Calculated properties

crystal & space group & case & theory & remark & result \\
\hline
cubic Rb₃OI & Pm3̄m & Te_I defect, substituted fraction x = 1/7 & DD-r²SCANH & doubtful & calculated largest energy gap near the Fermi level 1.906 eV \\
tetragonal TaRu₅Si₄ (1 1 0) & P4/mmm & 8.2 Å slab & r²SCAN & - & mean NN distance 2.493 angstrom; slab thickness between the outermost nuclei 6.691 angstrom; minimum interatomic distance 2.408 angstrom \\
IrPdNi2Si2 & P4mm & - & HSE12 & - & atomic volume 12 Å^3/atom \\
orthorhombic Ti₃NSe & Cmcm & - & SevenNet-0 (machine-learned potential) & without LO-TO splitting & top zone-centre optical mode 530 cm⁻¹ \\
monoclinic Pt₄S₃Se₅ & Pm & nanosheet, 2-layer-thick film & HSE06+D3 & - & calculated VBM–CBM gap 1.2 eV \\
Ta4GaAlC2 & P-6m2 & P substituting for C, 1 in 8 & SOGGA & - & DOS near E_F (about ±0.4 eV) 0.376 states/eV per atom \\
Ba₄PtP & - & film, in (001) orientation,, thickness ≈ 10 Å, indices referred to the ordered cell, Rh substituted for the outermost Pt & r²SCAN & - & DOS near E_F (about ±0.2 eV) 0.373 states/eV per atom; spin polarization around the Fermi energy 44.08 %; maximum local spin moment 0.022 Bohr magnetons \\
tetragonal V₃Si₂ & P4/mbm & - & PET-MAD-S 1.6 (machine-learned potential) & - & enthalpy of formation -0.5 eV per atom \\
orthorhombic MoVSe₄ & Pmma & Bi_Se defect (next to 1 Mo and 2 V), substituted fraction x = 1/16 & rVV10 & - & net spin magnetisation per cell 0.000 Bohr magnetons; maximum local spin moment 0.000 Bohr magnetons \\
Pb2PdCl6 & P21/c & (001) surface, 16.1 Å film & HISS+SOC & - & calculated lowest direct band-gap energy E_dir 3.633 eV \\
Ti4WRu3 & P4/mmm & - & PET-MAD-S 1.6 (machine-learned potential) & - & Hill shear modulus 84.71 GPa; isotropic Young's modulus in the Voigt–Reuss–Hill (VRH) scheme 217.8 GPa; C11 332.4 GPa; C12 96.95 GPa; C13 78.04 GPa; C33 352.7 GPa \\
monoclinic Ca₂NbN₃ & C2/c & - & SevenNet-0 (machine-learned potential) & - & enthalpy of formation -1.2 eV per atom \\